First-principles data

- Q³ α-cristobalite SiO2(101) surface (4.9 SiOH nm⁻²), band of the O-H stretch of weakly hydrogen-bonded OH bonded to Si (one mode per cell) at the reacting site before the step Hf-O-H* + SiMe3(NMe2) → Hf-O-SiMe3* + HNMe2 (earlier: HfCl4 binds at O-H and loses Cl as HCl, then H2O replaces the grafted group's Cl with OH, releasing HCl (three times)), cell area 1.6 nm²: rev-vdW-DF2 (remark: not checked against measurements) out-of-plane IR intensity per cell 14 km/mol